Computed values

Calculations on S diffusion along the Σ9 (114)[1-10] symmetric tilt grain boundary in fcc Ir with DFT (PBEsol) (remark: the same calculation in r2SCAN missed its lab check) yield a solute segregation energy from the preferred site in bulk iridium (negative for binding) of -1.70 eV.